First-principles data

Crystal	Symmetry	System	Method	off-centre shift of bismuth relative to the lattice site [Å]
wurtzite AlN	P63mc	Bi on Al's site, neutral	DFT-r2SCAN	0.06